Calculated properties

reaction 1/2 [RuF5]2(g) + 5/2 HCHO(g) → Ru(s) + 5/2 CO(g) + 5 HF(g) by r2SCAN+rVV10//rev-vdW-DF2 (remark: this method missed its lab check, putting depositions too far uphill) -> ΔE_elec of reaction -1.81 eV, reaction free energy at 200 °C with each gas at 1 bar -4.96 eV, reaction free energy at 300 °C with each gas at 1 bar -5.58 eV, reaction free energy at 400 °C with each gas at 1 bar -6.20 eV
net process consuming one MoCl5(g) and 5/2 Al(CH3)3(g) and releasing 5/2 Al(CH3)2Cl(g) and 5/2 CH3Cl(g) per atom of solid Mo deposited by r2SCAN+rVV10//rev-vdW-DF2 (remark: this method missed its lab check, putting depositions too far uphill) -> ΔE_elec of reaction -1.76 eV, reaction free energy at 200 °C with each gas at 1 bar -2.52 eV, reaction free energy at 300 °C with each gas at 1 bar -2.68 eV, reaction free energy at 400 °C with each gas at 1 bar -2.84 eV